MACE-MPA-0+D3(BJ) (machine-learned potential) run on HfO7STiZr2 in C2 (remark: doubtful: the cell and its end members may not have kept one structure) finished: mixing energy relative to HfZr2TiO8 and HfZr2TiS8 in the C222 structure = 106.0 meV atom⁻¹